First-principles data

diamond cubic silicon, Pt_Si-Bi_Si, charge 0, spin 1/2, about Cs symmetry, nucleus: Si with 4 Si at 2.35 to 2.36 Å, 5.6 Å from the atom with the most spin / PBEsol on HSE06 geometries (remark: the ground state is unsure; the isotropic part lacks core polarization) / isotropic HFCC of ²⁹Si: -20.7 MHz / axial component b of the ²⁹Si hyperfine tensor (A∥ = a + 2b): -3.17 MHz